Pd3In (Pm-3m), (311) surface, 4.8 Å film by vdW-DF-C09 => calculated electronic band gap 0.0 eV
GaAl2N2P (P3m1) by DFT (r2SCAN) => average volume per atom 14 Å3/atom
wurtzite MgSe, Hf_Mg, 1/24 substitution by hybrid DFT (HSE06) (remark: doubtful: it includes the strain energy of another functional's geometry) => substitution energy E_sub 3.1 eV
Ni2SnTe2 (P6_3/mmc), two-dimensional structure, 1-layer slab by HSE06+D3(BJ) => calculated electronic band gap 0.0 eV
W4Mo4CoNi (P1) by DFT (r2SCAN) => magnetization M 0.2 μB/atom
In2Ga3P3S3 (Pmm2) by DFT (r2SCAN) => heat of formation -0.6 eV atom⁻¹
Zr4CuSe4S4 (I-4m2), O_S, 1/8 substitution by DFT-PBEsol => mean density of states in a window of roughly ±0.4 eV centred on EF 0.299 states/eV per atom
LaNi2In (R-3m), (11-20) slab, 8.8 Å thin film by DFT (r2SCAN) => surface energy γ 1.2 J/m²